Compound	Space group	Theory	First-neighbor distance r(Ba–Mg) [angstrom]	First-neighbor distance r(Sr–Mg) [angstrom]
cubic ordered Ba$_{0.5}$Sr$_{0.5}$Mg	No. 225	r²SCAN	3.71	3.71